Calculated properties

According to LDA, Mo1 S1 Se3 V1 (space group P3m1, no. 156) (cell parameters taken from TaMoSSe3) has a magnetic moment per atom of 0.11 μB per atom.
According to PBEsol, KCuVN2 (space group P-4m2) (-1% biaxial strain in the (001) plane) (remark: doubtful) has a magnetic moment per atom of 0.14 μB per atom.
At the PBEsol+U level, a sheet of Br3 Cl1 Cr2 I2 (biaxially strained in plane by -0.5%) shows a magnetic moment per atom of 0.75 μB per atom.
At the r²SCAN level, Al1 Hg2 Mn1 O5 (space group Ima2, no. 46) shows a magnetic moment per atom of 0.44 μB per atom.
According to rVV10, B1 C1 Fe1 Sc1 (space group P4mm, no. 99) has a magnetic moment per atom of 0.37 μB per atom.
According to PBEsol, Sb2 V1 W1 (space group P-6m2, no. 187) has a magnetic moment per atom of 0.00 μB per atom.
At the PBE level, Ag1 Co1 (space group P-6m2, no. 187) shows a magnetic moment per atom of 0.90 μB per atom.
According to r²SCAN, Nd1 Te2 Tl1 (space group R-3m, no. 166) (cell parameters taken from CsNdTe2) has a magnetic moment per atom of 0.76 μB per atom.
At the PBE level, La4NiOS6 (space group P63mc) shows a magnetic moment per atom of 0.17 μB per atom.
At the optB88-vdW level, Co2RhPt (space group P3m1) (on the lattice of Ru2RhPt) shows a magnetic moment per atom of 1.07 μB per atom.
At the r²SCAN level, Ba1 Cr4 Cu3 O12 (space group R-3, no. 148) shows a magnetic moment per atom of 0.25 μB per atom.
According to PBEsol, alpha-manganese telluride (uniaxially strained by +1% along [1-100], zero transverse strain) has a magnetic moment per atom of 0.00 μB per atom.
At the HSEsol level, As3 Mn4 Na4 P1 (space group Pmm2, no. 25) (opposite spins on successive (100) layers) shows a magnetic moment per atom of 0.00 μB per atom.
According to r²SCAN, Ni1 O4 Tl1 V1 (space group Pnma, no. 62) has a magnetic moment per atom of 0.00 μB per atom.
At the vdW-DF-cx level, Co1 Cu1 (space group I41/amd, no. 141) shows a magnetic moment per atom of 0.80 μB per atom.
At the SCAN level, As2 Cr1 Mn1 (space group Pmc21, no. 26) shows a magnetic moment per atom of 1.12 μB per atom.
At the PBE level, LiMnPO4 (space group Fdd2) (remark: not the ground state) shows a magnetic moment per atom of 0.71 μB per atom.
According to r²SCAN, K2 Ni4 O7 (space group P-31m, no. 162) has a magnetic moment per atom of 0.00 μB per atom.
According to r²SCAN, KVSn3O8 (space group Cm) has a magnetic moment per atom of 0.15 μB per atom.
According to r²SCAN+rVV10, Fe2 Ni1 (space group Fm-3m, no. 225) has a magnetic moment per atom of 2.27 μB per atom.
At the PBEsol level, Fe2 Ti1 V1 (space group P4/mmm, no. 123) (uniaxially strained by +3.6% along [001], zero transverse strain) shows a magnetic moment per atom of 0.19 μB per atom.
According to LAK, Mn3 Pt1 (space group Pm-3m, no. 221) (cell parameters taken from PtNi3) has a magnetic moment per atom of 2.85 μB per atom.
At the revPBE level, HgCuC2O6 (space group R-3) shows a magnetic moment per atom of 0.10 μB per atom.
According to mBJ, VF2 (vanadium(II) fluoride) (space group P42/mnm, no. 136) has a magnetic moment per atom of 1.00 μB per atom.